Computed values

Crystal; Space group; System; Theory; Remark; γ_surf [J m⁻²]
KNaRu2O6; C2/c; (001) surface, 6.8 Å film; PBEsol; not the ground state; 0.38
Pt1 Si2 Zr1; Cmcm; (001)-oriented surface, 9.8 Å thick layer; MS-B86bl; doubtful: it includes the strain energy of another functional's geometry; 1.56
Cu1 O2 Rb1; C2/c; (100)-oriented surface, 9.6 Å thick layer; MACE-MPA-0 (machine-learned potential); -; 0.59
Ag1 Co2 Ni1; I4/mmm; (100)-oriented surface, 5.4 Å thick layer; PET-OMat-S (machine-learned potential); -; 1.78
Au4 Ge1 Zn1; Fddd; (010)-oriented surface, 4.5 Å thick layer; vdW-DF2; doubtful: it includes the strain energy of another functional's geometry; 0.13
Ag1 Se2 Y1; P-421m; (001)-oriented surface, 8.6 Å thick layer; HSEsol; doubtful: it includes the strain energy of another functional's geometry; 0.49
F4 Ir1; Fdd2; (100)-oriented surface, 11.7 Å thick layer; r²SCAN; -; 0.66
Fe6Co; R-3m; (0001) surface, 5.7 Å film; PET-OMat-S (machine-learned potential); -; 2.75
Hf1 Mg1 Zn1; P4/nmm; (100)-oriented surface, 8.0 Å thick layer; MACE-MPA-0 (machine-learned potential); -; 1.24
Ag1 Ca1 La1 Y1; P4mm; (110)-oriented surface, 10.2 Å thick layer; SevenNet-l3i5 (machine-learned potential); -; 0.47
hcp Ba; P63/mmc; (0001) surface, 10.7 Å film; HSE06; doubtful: it includes the strain energy of another functional's geometry; 0.31
Ag1 Al1 S2; Pna21; (100)-oriented surface, 16.4 Å thick layer; LDA; doubtful: it includes the strain energy of another functional's geometry; 0.59